Computed values

LDA gives a Cd dopant on an Au site (CdAu) in hexagonal NbAu2 (space group P6/mmm) (1 in every 18 substituted) a density of states within about 0.4 eV of the Fermi level of 0.473 states/eV per atom. PBEsol gives a Mo dopant on a Cu site (MoCu) in infinite-layer CaCuO2 (1 in every 8 substituted) a density of states within about 0.4 eV of the Fermi level of 0.285 states/eV per atom. PBEsol gives the neutral N interstitial (N_i) in tetragonal UCoAs2 (space group P4/nmm) (32 atoms/cell) (remark: doubtful) a density of states within about 0.4 eV of the Fermi level of 1.537 states/eV per atom and a net spin moment of the cell of 14.7 μB. r2SCAN-L predicts that an Au dopant on a Si site (AuSi) in A15 Nb3Si (space group Pm-3n) (1 in every 8 substituted) has a density of states within about 0.4 eV of the Fermi level of 1.031 states/eV per atom. LDA predicts that trigonal Zr4S2Se5Te (space group P3m1) has a density of states within about 0.4 eV of the Fermi level of 0.251 states/eV per atom. HISS predicts that an As dopant on an O site (AsO) in rock-salt CdO (1 in every 16 substituted) has a density of states within about 0.4 eV of the Fermi level of 0.219 states/eV per atom. PBEsol predicts that a Sn dopant on a Ga site (SnGa) in hexagonal Hf4GaC2Se (space group P-6m2) (1 in every 4 substituted) has a density of states within about 0.4 eV of the Fermi level of 0.235 states/eV per atom. HSE06 gives a Pd dopant on a Ni site (PdNi) in orthorhombic BaNi2Cu3 (space group Cmcm) (1 in every 8 substituted) a density of states within about 0.4 eV of the Fermi level of 0.381 states/eV per atom. SOGGA predicts that a La dopant on a Sr site (LaSr) in tetragonal Sr2Pt3AgAl4 (space group P-4m2) (1 in every 8 substituted) has a density of states within about 0.4 eV of the Fermi level of 0.572 states/eV per atom. r2SCAN+SOC gives a Cu dopant on a Si site (CuSi) in hexagonal Ba2Ga3Si (space group P-6m2) (1 in every 4 substituted) a density of states within about 0.4 eV of the Fermi level of 0.535 states/eV per atom. HSE06 predicts that monoclinic MoSi2O6 (space group C2/c) has a density of states within about 0.4 eV of the Fermi level of 0.004 states/eV per atom. MS0 gives orthorhombic Nb12InSb3 (space group Pmmm) a density of states within about 0.4 eV of the Fermi level of 0.928 states/eV per atom.